Calculated properties

amorphous InGaZnO4, O atom (neighbours Ga at 1.85 Å (which has 5 O), In at 2.14 Å (6 O), In at 2.24 Å (6 O)), defect-free, quenched sample 2, 1 eV broadening, energy scale calibrated to ZnO's measured peak; r2SCAN with half a core hole (remark: such values missed their lab check; a learned potential made the glass); O K-edge XAS peak position (5th of 6 peaks): 542.2 eV; O K-edge XAS peak position (6th of 6 peaks): 546.4 eV
amorphous In-Ga-Zn oxide (In:Ga:Zn = 2:1:1), O atom (neighbours Ga at 1.96 Å (which has 5 O), In at 2.03 Å (5 O), In at 2.18 Å (5 O), In at 2.35 Å (6 O)), defect-free, quenched sample 1, 1 eV broadening, energy scale calibrated to ZnO's measured peak; r2SCAN with a full core hole (remark: such values missed their lab check; a learned potential made the glass); O K-edge XAS peak position (5th of 5 peaks): 543.1 eV